Simulation summary

Q: What does r2SCAN+D3(BJ) give for Rb2YScS4 (P-3m1)?
A: The me* is 0.76 mₑ.

Task: estimate the DFT-LDA result for cubic Cd1 In4 O8 Zn1 (F-43m, No. 216).
Answer: me* 0.17 mₑ

Task: estimate the r2SCAN+D3(BJ)-ATM result for cubic Ba1 O6 Sr1 Ta1 Tl1 (F-43m, No. 216).
Answer: me* 0.36 mₑ

Q: What does LMBJ give for ScZrTaO6 (P42nm) (remark: doubtful)?
A: The me* is 0.99 mₑ.

Task: estimate the r2SCAN+SOC result for orthorhombic Br4 Fr1 K3 (Cmmm, No. 65).
Answer: me* 0.38 mₑ

Task: estimate the DFT (PBEsol) result for orthorhombic F7 In2 K1 (Cmmm, No. 65).
Answer: me* 0.47 mₑ

Task: estimate the DFT (r2SCAN) result for cubic Ge1 Ir1 Mg1 Sc1 (F-43m, No. 216).
Answer: me* 0.25 mₑ

Q: What does DFT (PBEsol) give for rhombohedral Ag2 Cl6 Na1 Sc1 (R3, No. 146) (remark: doubtful)?
A: The me* is 2.55 mₑ.